Computed values

Pd3Ca2Ge [R-3m] by DFT-PBEsol (remark: doubtful: it includes the strain energy of another functional's geometry) → formation energy -0.8 eV per atom
Mn3Ge [P63/mmc] by DFT-PBEsol (remark: doubtful: it includes the strain energy of another functional's geometry) → formation energy -0.1 eV per atom
GaScO3 [I4/mcm] by DFT-PBE → formation energy -1.9 eV per atom
PtCoSi2 [P4/mmm] by DFT-PBEsol → formation energy -0.4 eV per atom